a stack of pseudomorphic Ge on Si0.25Ge0.75(001) (interface ID: 2) was studied in HISS (remark: not checked against measurements), where its conduction band offset (CBM of Si0.25Ge0.75 less that of Ge) equals -0.05 eV.
pseudomorphic In0.5Ga0.5P/GaAs(001) heterostructure (interface ID: 1) was studied in HISS (remark: the alloy is an ordered stand-in; not checked against measurements), where its conduction band offset (CBM of In0.5Ga0.5P less that of GaAs) equals 0.14 eV.
pseudomorphic In0.5Al0.5As/In0.5Ga0.5As(001) heterostructure (interface ID: 2) was studied in DFT-HSE06 (remark: the alloy is an ordered stand-in; not checked against measurements), where its conduction band offset (CBM of In0.5Al0.5As less that of In0.5Ga0.5As) equals 0.60 eV.
Within rev-vdW-DF2, the InSe/Al2Te3 heterobilayer with polar α-In2Se3-type Al2Te3 (1×1/1×1 interface, polar sheet strained to commensurability, its P toward InSe, contact on its CN = 4 side) (remark: not checked against measurements; rough, as the gap is nearly or fully closed) is found to have a CB offset of InSe measured from the polar layer's CB edge of -0.890 eV and an energy of the InSe conduction band bottom minus the vacuum energy under the polar layer of -5.558 eV.
pseudomorphic In0.5Ga0.5As/InP(001) heterostructure (interface ID: 2) was studied in HISS (remark: the alloy is an ordered stand-in; not checked against measurements), where its conduction band offset (CBM of InP less that of In0.5Ga0.5As) equals 0.37 eV.
Within rev-vdW-DF2, an AlS/α-In2Se3 heterostructure (GaSe-type monolayer on polar monolayer) (2×2 on √3×√3 cells, rotated by 30°, the polar layer strained to fit, the polar layer's dipole towards GaSe-type AlS, which lies on its fourfold side) (remark: not checked against measurements) is found to have a conduction band offset (GaSe-type AlS's edge minus the polar layer's) of 0.301 eV and a conduction band edge of GaSe-type AlS relative to the vacuum below the polar layer of -5.504 eV.
a heterostructure of monolayer PtS2 on polar monolayer α-In2Se3 (commensurate 2×2/√3×√3 heterobilayer, twist angle 30°, strain applied to the polar layer, whose dipole points at PtS2 on its 4-fold coordinated face) was studied in r2SCAN+rVV10 (remark: not checked against measurements), where its CB offset of PtS2 measured from the polar layer's CB edge equals -0.344 eV and its energy of the PtS2 conduction band bottom minus the vacuum energy under the polar layer equals -5.883 eV.
Within TASK, a stack of pseudomorphic Si0.75Ge0.25 on Si(001) (interface 1) (remark: not checked against measurements) is found to have a conduction band offset (CBM of Si less that of Si0.75Ge0.25) of -0.08 eV.
the MoS2/Ga2S3 heterobilayer with polar α-In2Se3-type Ga2S3 (commensurate 2×2/√3×√3 heterobilayer, twist angle 30°, strain applied to the polar layer, whose dipole points at MoS2 on its 4-fold coordinated face) was studied in rev-vdW-DF2 (remark: not checked against measurements), where its CB offset of MoS2 measured from the polar layer's CB edge equals -0.312 eV and its energy of the MoS2 conduction band bottom minus the vacuum energy under the polar layer equals -5.690 eV.